{"compound": "Cd2Sn2As2BiSb", "space_group": "C2", "system": "+1.2% uniaxial strain along [100]", "method": "PBE0", "calculated minimum vertical band gap [eV]": 0.565, "energy relative to the unstrained structure [meV/atom]": 0.768, "uniaxial stress (tension positive) [GPa]": 0.612}
{"compound": "KLi₂Sb", "space_group": "Pmmn, orthorhombic", "method": "HSEsol", "calculated minimum vertical band gap [eV]": 1.484}
{"compound": "SrGaH5", "space_group": "P21", "method": "GW (G0W0@r²SCAN)", "calculated minimum vertical band gap [eV]": 5.273}
{"compound": "MgCd2HgS4", "space_group": "I-42m", "system": "-1% biaxial strain in the (001) plane", "method": "r²SCAN+D4", "calculated minimum vertical band gap [eV]": 1.627}
{"compound": "Ag₂Al₂SSe₃", "space_group": "C2, monoclinic", "system": "uniaxially strained by +3.6% along [100]", "method": "hybrid DFT (HSE06)", "calculated minimum vertical band gap [eV]": 2.429}
{"compound": "Ga₆Se₅S", "space_group": "P3m1, trigonal", "system": "uniaxially strained by +2.4% along [11̄00]", "method": "rVV10", "calculated minimum vertical band gap [eV]": 0.184}
{"compound": "Ag₅BrI₄", "space_group": "I4/mmm, tetragonal", "method": "rSCAN", "calculated minimum vertical band gap [eV]": 2.563}
{"compound": "SiSbH", "space_group": "P3m1", "method": "r²SCAN+rVV10", "calculated minimum vertical band gap [eV]": 2.350}